{"formula": "bare θ-TaN(0001), ending in Ta", "case": "Mo atom (in F4Mo; bonded to 4 F, and to Ta of the surface) of reacted MoF6 (split into F4Mo (on Ta) and 2 × F (on Ta)), coverage = 1.12/nm2", "xc": "r²SCAN+rVV10", "remark": "the surface is metastable, as it has a lower form; other products may be lower", "min. Mo-F bond distance [Å]": 1.85, "length of the longest molybdenum–fluorine bond [Å]": 2.05, "adsorbate–surface Mo–Ta bond length [Å]": 2.63, "Δz above the uppermost heavy atom of the adsorbate-free surface [Å]": 2.4}